When LaAsAl2O6 in R32 is calculated with DFT (PBE), the hole effective mass mh* harmonically averaged over directions is 1.887 mₑ.

We ran DFT (PBEsol) on lanthanum oxide in P-3m1 (in the unit cell of Y2O3) and found that its Hill shear modulus is 65.31 GPa, its VRH-averaged elastic modulus E is 180.5 GPa, its elastic modulus C11 is 393.2 GPa, its elastic modulus C12 is 299.0 GPa and its elastic modulus C13 is 213.0 GPa.